With PET-OMat-S+D3(BJ) (machine-learned potential), we obtain for Bi substituting for Mg in KMgAs [P4/nmm] (1 in 8) a ΔE<sub>sub</sub> of 2.48 eV. Calculations on a sulfur dopant on a bromine site (SBr) in hexagonal Sn2RbAsBr2 [P-6m2] (on 1 of 8 sublattice sites) with DFT (r2SCAN) (remark: doubtful) yield a ΔE<sub>sub</sub> of 0.87 eV. With optB86b-vdW, we obtain for Br at the Se position (BrSe) (next to 2 Hf and 1 Zr) in ordered Hf<sub>0.5</sub>Zr<sub>0.5</sub>SSe [Pm] (1 in 8) (remark: doubtful: it includes the strain energy of another functional's geometry) a ΔE<sub>sub</sub> of -0.49 eV. With PET-OMAD-S (machine-learned potential), we obtain for In at the Ge position (InGe) in ordered Ge<sub>0.2</sub>Si<sub>0.8</sub>C [I-4] (1 in 4) a ΔE<sub>sub</sub> of 2.27 eV. Calculations on Mo at the In position (MoIn) (site 1 of 3) in BiIn<sub>3</sub>O<sub>6</sub> [R3] (1 in 9) with DFT-PBE (remark: doubtful: it includes the strain energy of another functional's geometry) yield a ΔE<sub>sub</sub> of 0.81 eV. With SevenNet-0 (machine-learned potential), we obtain for As at the Si position (AsSi) (site 2 of 2) in Ge<sub>5</sub>Si [P3m1] (1 in 6) a ΔE<sub>sub</sub> of 0.12 eV. With DFT-PBE, we obtain for Al substituting for Zn (site 1 of 2) in MgZnO2 [C2/m] (1 in 9) a ΔE<sub>sub</sub> of -1.71 eV. With PET-MAD-S 1.6 (machine-learned potential), we obtain for Cd at the Ga position (CdGa) in AlScGaN<sub>3</sub> [I4mm] (1 in 5) a ΔE<sub>sub</sub> of 2.53 eV. Calculations on Ca at the Sc position (CaSc) (site 1 of 2) in LuSc<sub>3</sub>N<sub>4</sub> [R-3m] (1 in 12) with PET-OMat-S (machine-learned potential) yield a ΔE<sub>sub</sub> of 3.18 eV. Calculations on Pb at the Ti position (PbTi) in TiTaMo<sub>6</sub> [P4/mmm] (1 in 4) with MACE-MPA-0 (machine-learned potential) yield a ΔE<sub>sub</sub> of 2.98 eV. With DFT-PBEsol, we obtain for In at the Ga position (InGa) (next to 4 As) in ordered Ga<sub>0.6</sub>Al<sub>0.4</sub>P<sub>0.6</sub>As<sub>0.4</sub> [Cm] (1 in 9) a ΔE<sub>sub</sub> of 0.51 eV. With DFT-PBE, we obtain for Ge at the In position (GeIn) (site 1 of 3) in ordered In<sub>0.6</sub>Al<sub>0.4</sub>As<sub>0.8</sub>Sb<sub>0.2</sub> [P1] (1 in 9) (remark: doubtful: it includes the strain energy of another functional's geometry) a ΔE<sub>sub</sub> of 0.97 eV.